Mn2Sb3O5I3 (P-1) was studied in r2SCAN+U+rVV10, where its bulk over shear modulus equals 1.96, its longitudinal sound speed equals 2.60 km/s, its transverse sound speed equals 1.43 km/s, its mean sound speed equals 1.60 km/s, its Debye temperature equals 167 K and its minimum lattice thermal conductivity equals 0.38 W/(m K).
Within r2SCAN, Ti₄C₃N (R-3m) (remark: metallic, and in good metals electrons carry most of the heat) is found to have an electronic thermal conductivity by Wiedemann Franz at 300 K of 53 W/(m K), a bulk over shear modulus of 1.29, a longitudinal sound speed of 10.5 km/s, a transverse sound speed of 6.47 km/s, a mean sound speed of 7.14 km/s, a Debye temperature of 987 K and a minimum lattice thermal conductivity of 2.8 W/(m K).
Within r2SCAN+rVV10 shifted to the HSE06 gap, Yb(IO₃)₃·2H₂O (P-1) is found to have a refractive index at 589 nm (at 13° from b) of 1.81, a refractive index at 589 nm (at 41° from a) of 1.83 and a refractive index at 589 nm (at 9° from c) of 1.86.
Within r2SCAN, NiTe2Br (R-3m) is found to have a nearest neighbours (Ni–Te) of 2.56 Å and a nearest neighbours (Te–Br) of 3.34 Å.